Simulation summary

| Formula | Space group | Theory | Remark | Result | lab value |
|---|---|---|---|---|---|
| Fe2O7Zn3 | Cmc21 | r²SCAN | - | Neel temperature 174 K; mean field temperature 285 K; magnon bandwidth 46 meV; fastest magnon speed 18 km/s; slowest magnon speed 0.98 km/s | - |
| Ruddlesden-Popper dicalcium manganate | I41/acd | r²SCAN | - | Neel temperature 74 K; mean field temperature 171 K; Curie Weiss temperature -204 K; magnon bandwidth 32 meV; fastest magnon speed 13 km/s; slowest magnon speed 0.69 km/s | Néel temperature = 114 K |
| Li3Ni2O6Ru | C2/m | r²SCAN | - | Neel temperature 52 K; mean field temperature 153 K; Curie Weiss temperature -269 K; magnon bandwidth 55 meV; fastest magnon speed 3.0 km/s; slowest magnon speed 1.9 km/s | - |
| Ni5SnTe2 | I4/mmm | r²SCAN | - | Neel temperature 49 K; mean field temperature 62 K; Curie Weiss temperature 39 K | - |
| Na2Ru2O7 | C2/m | r²SCAN | - | Neel temperature 65 K; slowest magnon speed 16 km/s | - |
| FeTi2W | P4/mmm | r²SCAN | - | Neel temperature 826 K; mean field temperature 1190 K; Curie Weiss temperature 1100 K; magnon bandwidth 510 meV | - |
| FeHf | Pm-3m | r²SCAN | The state that began with all its spins parallel has lost its moments, and lies 14 meV per spin above this order in r2SCAN, which is far less than parallel spins do in the model. So its spins don't follow the model, and none of these values can be relied on | Neel temperature 254 K; mean field temperature 325 K; Curie Weiss temperature 55 K; magnon bandwidth 336 meV; fastest magnon speed 74 km/s | - |
| Cr3Rh4V | I4/mmm | r²SCAN | - | Neel temperature 750 K | - |